We ran MACE-MPA-0 (machine-learned potential) on ordered Sn₀.₂₅Ge₀.₁₂₅Si₀.₆₂₅ (space group Cm) and found that its E_f is 0.1 eV/atom.